According to PBEsol, the (10-10) surface of Mn5Ir in P-62m (7.6 Å film) has a vacuum work function of 4.39 eV.